DFT results

## TiNb2GaC3 (R3m)
GGA-PBEsol results
mean atomic volume: 12 Å³/atom

## Ta4GeC2P (P-6m2)
rev-vdW-DF2 results
calculated electronic band gap: 0.0 eV

## Ta3Ir (Pm-3n)
TPSS results
mean atomic volume: 17 Å³/atom

## W3Nb (Pmm2)
HSE results
mean atomic volume: 17 Å³/atom

## Cd3ZnSTe3 (P3m1)
r²SCAN results
electron effective mass m*: 0.12 m_e

## InPS2Se2 (P1)
GGA-PBEsol results
elastic-constant Debye temperature T_D: 192.6 K

## Sc2BAlN4 (P3m1)
SevenNet-l3i5 (machine-learned potential) results
formation enthalpy: -1.1 eV per atom

## CaAg2Se2 (P-3m1)
PBEsol+D3(BJ) results
orientationally averaged effective hole mass (harmonic average): 0.245 m_e

## BaInGaTe4 (P-42m)
MACE-MPA-0 (machine-learned potential) results
lowest optical-branch frequency at the BZ center (negative for an imaginary mode): 30.00 cm⁻¹

## BeHg3S4 (I-42m), -0.5% biaxial strain in the (001) plane
r²SCAN results
mean atomic volume: 22 Å³/atom

## NbIrPb (F-43m)
GW (G0W0@HSE06) results
calculated electronic band gap: 1.1 eV

## Sc3Pd2Ru (P4/mmm)
HSE results
elastic stiffness constant C33: 167.3 GPa
elastic stiffness constant C44: 50.48 GPa
Poisson's ratio ν_H in the Hill approximation: 0.326
longitudinal sound velocity v_l (polycrystalline): 5.218 km s⁻¹
transverse elastic wave velocity in the polycrystal: 2.652 km s⁻¹
elastic-constant Debye temperature T_D: 341.9 K

## BaLa2Mn (R3m)
PBEsol+DMFT results
largest local d moment surviving at long times in the paramagnet: 2.375 Bohr magnetons
maximum equal-time d-shell moment: 2.871 Bohr magnetons

## CaMoAsO6 (P312)
MGGAC results
net spin moment: 0.1 μ_B/atom

## AlPtCu4 (F-43m)
GGA-PBEsol results
isotropically averaged Drude plasma energy: 5.164 eV
(ρλ)_avg over directions: 11.68 10⁻¹⁶ Ω m²
Poisson's ratio ν_H in the Hill approximation: 0.380
longitudinal sound velocity v_l (polycrystalline): 4.757 km s⁻¹
transverse elastic wave velocity in the polycrystal: 2.091 km s⁻¹
elastic-constant Debye temperature T_D: 303.0 K

## BeMgSi2P4 (I-4)
PBEsol+D3(BJ) results
calculated E_g (direct): 1.267 eV